Calculated properties

| crystal | system | theory | remark | log10 of the forward rate constant from the adsorbed state (s⁻¹) at 400 °C |
|---|---|---|---|---|
| amorphous SiO2 with 4.1 OH per nm² | reaction O-H* + MoF6 → O-MoF5* + HF at a full inhibitor layer of (dimethylamino)trimethylsilane (bound by SiMe3(NMe2) + H* → SiC3H9* + C2H7N; 2.8 per nm²), 1.45 nm² cell, gas at 10 Pa | transition-state theory on rev-vdW-DF2//r²SCAN+rVV10 | not checked against measurements; one patch of a glass that a learned potential made; the slab has a lower form; with estimated vibrations | -2.5 |